Calculated properties

The reaction S-H* + TiCl4 → S-TiCl3* + HCl (first ligand exchange) on zinc-blende ZnS(110), with one H2S for each top Zn, a third of them split into SH and H (1.22 nm² cell) was studied in rev-vdW-DF2//r²SCAN+rVV10 (remark: r2SCAN+rVV10 missed its lab check on barriers; the reference surface relaxed to a lower form), where its E_a from the adsorbed state equals 0.73 eV, its transition-state energy relative to the separated reactants equals 0.19 eV, its reverse barrier from the adsorbed products equals 0.34 eV and its overall kinetic barrier for reaction and desorption (largest cumulative climb between any state and a later one) equals 0.73 eV.
The etch step (*C)3Si• + HF(g) → (*C)3SiF + H(g) (the dangling bond taking F from HF) on 4H-SiC(0001), with one H on each top Si atom (0.98 nm² cell) was studied in r²SCAN+rVV10 (remark: on the hexagonally stacked one of this polytype's two terraces), where its Si–F distance of the newly created bond at the product geometry equals 1.61 Å.
Si2H6* → SiH3SiH2* + H* on acac-precovered Mo(110) (2.3 acac/nm²) (1.75 nm² cell, acac: acetylacetonate) was studied in harmonic transition-state theory on optB88-vdW//rev-vdW-DF2 (remark: the same calculation in rev-vdW-DF2 missed its lab check on clean surfaces' barriers; the layer has a lower arrangement that the search missed; further bonds break past the saddle), where its base-10 logarithm of the reaction probability per incident gas molecule at 300 °C, if not blocked by the layer equals 0.0.
Within r²SCAN+rVV10, the reaction O-H* + ZrBr4 → O-ZrBr3* + HBr (first ligand exchange) on hydroxylated monoclinic ZrO2(-111) with 4.5 bridging OH/nm² (1.33 nm² cell) is found to have a Zr-O internuclear distance across the new bond in the optimized product structure of 2.12 Å.
Within HSE06 at r²SCAN's lattice, Si on Al's site next to Zr on Al's site in wurtzite AlN in P63mc (charge 0, C1 symmetry, local vibrational mode: the only one, mainly a stretch of N-Si) (remark: may lie within the host's longitudinal optical band) is found to have a mode frequency (harmonic) of 925 1/cm.
A Ga atom (bonded to 4 O; 3.93 Å from the defect) at an O vacancy holding one H (charge +1; as H on metal; the missing O was bonded to 2 Ga and 2 Zn; nearest metals Zn at 1.9 Å, Ga at 1.9 Å, Zn at 2.4 Å, Ga at 2.4 Å and Zn at 3.4 Å) in non-crystalline Ga-Zn oxide of metal composition Ga:Zn = 2:1 was studied in LAK on r²SCAN geometries (remark: such values missed their lab check; a learned potential made the glass; the sign means little, as η is near 1), where its ⁷¹Ga QCC (C_Q) equals 13.4 MHz.
A Si atom (bonded to 2 O at 1.64 to 1.66 Å, 1 C at 1.87 Å and 1 Si at 2.51 Å; 1.5 Å from the defect's centre; 0.4 Å into the amorphous SiO2 from the interface) at an O vacancy (charge 0; 0.3 Å into the amorphous SiO2 from the interface) in a stack of SiO2 on 4H-SiC(1-100) was studied in HSE06 (remark: one small model of the interface), where its IAO-derived net atomic charge q(Si) in the ground state equals 1.24 e.
Within r²SCAN ΔSCF on r²SCAN+rVV10 geometries, an N atom (bonded to 2 C and Zr, and to Ta of the surface; N-C 1.47 to 1.48 Å, N-Zr 2.18 Å, N-surface Ta 2.34 Å) of intact adsorbed Zr(NEtMe)4 on bare cubic TaN(100), distorted (coverage 0.65 per nm²) (remark: not checked against measurements; the thin slab distorts; the surface is metastable, as it has a lower form; the slab is probably too thin, so it may be 0.4 eV off; the hole is probably overscreened in this small cell) is found to have a core-level N 1s binding-energy shift (relative to N bonded to 2 C and Zr in gaseous Zr(NEtMe)4, after adding the adsorbate-free surface's work function) of 0.18 eV and a final-state (screening) part of the N 1s shift (relative to N bonded to 2 C and Zr in gaseous Zr(NEtMe)4, after adding the adsorbate-free surface's work function) of -1.87 eV.
Within r²SCAN+rVV10 on r²SCAN geometries, one impact of a neutral 25 eV Br atom on a-Si3N4 with F and NH after structural rearrangement (incident along the normal, on a line that passes 1.77 Å from H 0.7 Å above the top and 1.30 Å from N at the top, slab at 0 K, at the moment of the greatest force on the projectile) (remark: not checked against measurements; one trajectory, not a mean; a learned potential made the glass) is found to have a potential energy U, with U = 0 for the slab at rest and the projectile infinitely far away of 9.42 eV.
Within rev-vdW-DF2//r²SCAN+rVV10, the reaction ZnEt2 → ZnEt* + Et* (dissociative adsorption) on bare monoclinic HfO2(-111) (1.31 nm² cell) (remark: r2SCAN+rVV10 missed its lab check on barriers; a higher saddle may lie on the way; a lower path may exist) is found to have an activation energy E_a measured from the adsorbed state of 0.63 eV, a transition-state energy relative to the separated reactants of -0.54 eV, an activation energy of the backward reaction of 0.14 eV and an overall kinetic barrier (largest E_later − E_earlier over all pairs of states) of 0.63 eV.
gaseous GeMeCl3 (name: trichloro(methyl)germane) was studied in G0W0@ωB97X-D3(BJ)//ωB97X-D3(BJ) (remark: not checked against measurements), where its binding energy of occupied level 7, counted from the highest, with levels of like energy grouped equals 23.7 eV, its binding energy of occupied level 8, counted from the highest, with levels of like energy grouped equals 25.0 eV and its binding energy of occupied level 9, counted from the highest, with levels of like energy grouped equals 26.4 eV.
Within transition-state theory on r²SCAN+rVV10, a single Sn atom adsorbed on Ta(100) (remark: this method missed its lab check on barriers; the prefactor is assumed, and may be tenfold off) is found to have a rate per path of the adatom exchange mechanism with a surface-layer atom at 25 °C of 2.7e-26 s⁻¹, a rate per path of the adatom exchange mechanism with a surface-layer atom at 100 °C of 1.2e-18 s⁻¹, a rate per path of the adatom exchange mechanism with a surface-layer atom at 250 °C of 6.7e-10 s⁻¹ and a rate per path of the adatom exchange mechanism with a surface-layer atom at 400 °C of 4.7e-05 s⁻¹.